W in Im-3m, Be on W's site at the coherent twin boundary on (112) by PBEsol on r²SCAN geometries (remark: not checked against measurements) → segregation energy (on the site nearest the fault plane, negative if bound) 0.244 eV, segregation energy (on the lowest site near the fault, negative if bound) -0.264 eV
SiC (carborundum) in P6$_{3}$mc, germanium occupying the silicon site at a triple Shockley fault with (5,3) stacking on the (0001) plane, 4H, Zhdanov sequence towards the Si face, q = 0 by HSE06 on r²SCAN geometries (VASP) (remark: not checked against measurements) → segregation energy (on the site nearest the fault plane, negative if bound, from the bulk's hexagonal site) 0.020 eV, segregation energy (on the lowest site near the fault, negative if bound, from the bulk's hexagonal site) 0.000 eV
Ru (elemental ruthenium) in P6$_{3}$/mmc, Sc substituting for Ru at the I1 intrinsic stacking fault on (0001) by RPBE on r²SCAN geometries (remark: not checked against measurements; the reference site may not be converged) → segregation energy (on the site nearest the fault plane, negative if bound) -0.360 eV
TiSi2 in Fddd, Mn on Ti's site at the stacking fault on (001), with a shift of 1/4[110], axes b < a < c by RPBE on r²SCAN geometries (remark: not checked against measurements; this method finds another magnetic state) → segregation energy (on the site nearest the fault plane, negative if bound) -0.052 eV, segregation energy (on the lowest site near the fault, negative if bound) -0.081 eV
Au (gold) in Fm$\bar{3}$m, germanium replacing gold at the intrinsic stacking fault on the (111) plane by RPBE on rescaled r²SCAN geometries (VASP) (remark: not checked against measurements) → segregation energy (on the site nearest the fault plane, negative if bound) -0.040 eV
Mo (molybdenum) in Im$\bar{3}$m, Fe substituting for Mo at the (112) coherent twin boundary by RPBE on r²SCAN geometries (remark: not checked against measurements) → segregation energy (on the site nearest the fault plane, negative if bound) -0.016 eV, segregation energy (on the lowest site near the fault, negative if bound) -0.211 eV
Ag (metallic silver) in Fm$\bar{3}$m, iron replacing silver at the intrinsic stacking fault on the (111) plane by RPBE on r²SCAN geometries (remark: not checked against measurements; an electronic state is unsure) → segregation energy (on the site nearest the fault plane, negative if bound) 0.019 eV, segregation energy (on the lowest site near the fault, negative if bound) -0.002 eV
Pt in Fm-3m, Co on Pt's site at the intrinsic stacking fault on (111) by r²SCAN (remark: not checked against measurements; this method probably overstates the magnetism) → segregation energy (on the site nearest the fault plane, negative if bound) 0.143 eV, segregation energy (on the lowest site near the fault, negative if bound) -0.029 eV
BN (boron nitride) in F$\bar{4}$3m, Sn substituting for N at the (111) coherent twin boundary, twinned by rotation, not reflection, net charge -1 by PBEsol on r²SCAN geometries (remark: not checked against measurements) → segregation energy (on the site nearest the fault plane, negative if bound, from the side of the polar fault on which the guest's energy is lower) -0.308 eV
platinum substituting for a single silicon atom 0.6 Å beneath the nickel-terminated (100) surface of delta-Ni$_{2}$Si, c > a > b cell setting by r²SCAN+rVV10 on rescaled rev-vdW-DF2 geometries (remark: the same calculation in rev-vdW-DF2 missed its lab check on pure metals) → segregation energy (from the like site 3.5 Å deep, negative if this site is favored) -0.19 eV
Rh (elemental rhodium) in Fm$\bar{3}$m, Co substituting for Rh at the unstable stacking fault for 1/6[11$\bar{2}$] slip on (111) by PBEsol on r²SCAN geometries (remark: not checked against measurements) → segregation energy (on the site nearest the fault plane, negative if bound) -0.025 eV
RuAl (ruthenium monoaluminide) in Pm$\bar{3}$m, Zr substituting for Ru at the (110) antiphase boundary, fault vector 1/2[1$\bar{1}$1], slid laterally off the ideal configuration by RPBE on r²SCAN geometries (remark: not checked against measurements) → segregation energy (on the site nearest the fault plane, negative if bound) 0.030 eV, segregation energy (on the lowest site near the fault, negative if bound) -0.028 eV
Cu (copper) in Fm$\bar{3}$m, Mo substituting for Cu at the (111) coherent twin boundary by PBEsol on r²SCAN geometries (remark: not checked against measurements) → segregation energy (on the site nearest the fault plane, negative if bound) 0.064 eV, segregation energy (on the lowest site near the fault, negative if bound) -0.012 eV
one Br atom filling a single Ni vacancy 3.3 Å beneath the Ni/Si-terminated (010) facet of NiSi, c > a > b cell setting by rev-vdW-DF2 (remark: this method missed its lab check on pure metals; metastable, as a structure with a displaced host atom lies lower; reference state: metastable, as a structure with a displaced host atom lies lower) → segregation energy (from the like site 5.0 Å deep, negative if this site is favored) -0.31 eV
Al$_{3}$Sc (scandium trialuminide) in Pm$\bar{3}$m, Cr substituting for Sc at the (111) coherent twin boundary by RPBE on r²SCAN geometries (remark: not checked against measurements; the reference site may not be converged) → segregation energy (on the site nearest the fault plane, negative if bound) -0.016 eV, segregation energy (on the lowest site near the fault, negative if bound) -0.079 eV
RhAl (rhodium aluminide) in Pm$\bar{3}$m, Ru substituting for Rh at the (110) antiphase boundary, fault vector 1/2[1$\bar{1}$1], slid laterally off the ideal configuration by r²SCAN (remark: not checked against measurements) → segregation energy (on the site nearest the fault plane, negative if bound) 0.674 eV, segregation energy (on the lowest site near the fault, negative if bound) 0.153 eV
Al (aluminium) in Fm$\bar{3}$m, Mo substituting for Al at the unstable stacking fault for 1/6[11$\bar{2}$] slip on (111) by RPBE on r²SCAN geometries (remark: not checked against measurements; the reference site may not be converged) → segregation energy (on the site nearest the fault plane, negative if bound) 0.186 eV, segregation energy (on the lowest site near the fault, negative if bound) -0.016 eV
AlN (aluminium nitride) in P6$_{3}$mc, C_Al at the (11$\bar{2}$0) prismatic stacking fault, displacement vector 1/2[1$\bar{1}$01], charge state +1 by r²SCAN (remark: not checked against measurements) → segregation energy (on the site nearest the fault plane, negative if bound) -0.292 eV, segregation energy (on the lowest site near the fault, negative if bound) -0.431 eV
InP (indium monophosphide) in F$\bar{4}$3m, C substituting for P at the (111) coherent twin boundary, twinned by rotation, not reflection, net charge -1 by r²SCAN (VASP) (remark: not checked against measurements; uncertain by about 0.005 eV from the potential step across the fault) → segregation energy (on the site nearest the fault plane, negative if bound, from the side of the polar fault on which the guest's energy is lower) 0.026 eV, segregation energy (on the lowest site near the fault, negative if bound, from the side of the polar fault on which the guest's energy is lower) 0.011 eV
substitutional Ta at the Si site 0.6 Å below the Co/Si-terminated CoSi(100) surface by RPBE on rescaled rev-vdW-DF2 geometries (remark: the same calculation in rev-vdW-DF2 missed its lab check on pure metals) → segregation energy (from the like site 4.4 Å deep, negative if this site is favored) -0.40 eV
GaP in F-43m, Zn on Ga's site at the intrinsic stacking fault on (111), charge -1 by PBEsol on rescaled r²SCAN geometries (VASP) (remark: not checked against measurements; uncertain by about 0.005 eV from the potential step across the fault) → segregation energy (on the site nearest the fault plane, negative if bound, from the side of the polar fault on which the guest's energy is lower) 0.015 eV, segregation energy (on the lowest site near the fault, negative if bound, from the side of the polar fault on which the guest's energy is lower) 0.007 eV
Re (rhenium) in P6$_{3}$/mmc, substitutional As solute on the Re site at the (0001) deformation fault (I2) by RPBE on r²SCAN geometries (remark: not checked against measurements; the reference site may not be converged) → segregation energy (on the site nearest the fault plane, negative if bound) 0.260 eV, segregation energy (on the lowest site near the fault, negative if bound) -0.013 eV
NiAl (nickel monoaluminide) in Pm$\bar{3}$m, Cr substituting for Ni at the (110) antiphase boundary, fault vector 1/2[1$\bar{1}$1], slid laterally off the ideal configuration by r²SCAN (remark: not checked against measurements) → segregation energy (on the site nearest the fault plane, negative if bound) -0.136 eV
Ir (iridium) in Fm$\bar{3}$m, lanthanum replacing iridium at the intrinsic stacking fault on the (111) plane by r²SCAN (remark: not checked against measurements) → segregation energy (on the site nearest the fault plane, negative if bound) -0.497 eV